Formula & Space group & System & Functional & Result & experiment \\
\hline
α-ferric oxide & R-3c, No. 167 & - & r2SCAN+U & crystallographic density Dx 5.23 g/cm^3; E_compound − E_competing phases -110 meV per atom & density 5.25 g/cm³ (hexagonal, 298 K) \\
PdS2Zr & P3m1, No. 156 & - & r2SCAN+rVV10 & crystallographic density Dx 5.64 g/cm^3; cohesive energy Ec 5.42 eV atom⁻¹ & - \\
BBO & Pbcn, No. 60 & - & r²SCAN & crystallographic density Dx 3.75 g/cm^3; E_compound − E_competing phases 9 meV per atom; cohesive energy Ec 6.57 eV atom⁻¹ & BaB2O4 (β, R3c): density 3.85 g/cm³ (298 K) \\
In2PdTe3 & Immm, No. 71 & - & GGA-PBEsol & crystallographic density Dx 7.71 g/cm^3; electronic DOS g(EF) 0.42 per eV per atom & - \\
BeSiZr & P-6m2, No. 187 & no spin & r²SCAN & crystallographic density Dx 4.88 g/cm^3; cohesive energy Ec 5.50 eV atom⁻¹; electronic DOS g(EF) 0.105 per eV per atom & BeSiZr (filled NiAs type, P63/mmc): density 4.95 g/cm³ (X-ray diffraction) \\
Cs2Hg3S4 & Ibam, No. 72 & - & r2SCAN+rVV10 & crystallographic density Dx 6.33 g/cm^3; E_compound − E_competing phases -40 meV per atom; cohesive energy Ec 2.54 eV atom⁻¹ & - \\
AuCsRb & Cmcm, No. 63 & - & GGA-PBEsol & crystallographic density Dx 4.55 g/cm^3; electronic DOS g(EF) 0.51 per eV per atom & - \\
AlB2-type yttrium diboride & - & - & r²SCAN & crystallographic density Dx 5.04 g/cm^3; E_compound − E_competing phases -5 meV per atom; cohesive energy Ec 6.13 eV atom⁻¹; electronic DOS g(EF) 0.28 per eV per atom & density 5.05 g/cm³ (AlB2 type, calculated from lattice parameters) \\
ZrTiH2 & Pmmm & - & r²SCAN & crystallographic density Dx 5.09 g/cm^3; cohesive energy Ec 4.19 eV atom⁻¹; electronic DOS g(EF) 0.441 per eV per atom & - \\
AuPSi & R3m, No. 160 & - & r2SCAN+D4 & crystallographic density Dx 7.07 g/cm^3; E_compound − E_competing phases -111 meV per atom & - \\
B2F7Rb & C2, No. 5 & - & r²SCAN & crystallographic density Dx 2.51 g/cm^3 & - \\
Al6CaPt & P4/mmm, No. 123 & - & GGA-PBE & crystallographic density Dx 4.20 g/cm^3; E_compound − E_competing phases 35 meV per atom; cohesive energy Ec 3.98 eV atom⁻¹; electronic DOS g(EF) 0.33 per eV per atom & - \\